DFT results

SiBr2CH3* → SiBrCH3* + Br* on Mo(110)
functional: rev-vdW-DF2
remark: a reactant or product has no intact minimum; further bonds break past the saddle
Si-Br distance in the transition state (breaking bond): 2.68 Å
magnitude of the transition state's imaginary frequency (rigid slab): 41 cm-1
net Bader charge on the adsorbate in the transition state: -0.64 e
zero-point correction to the forward barrier: 0.00 eV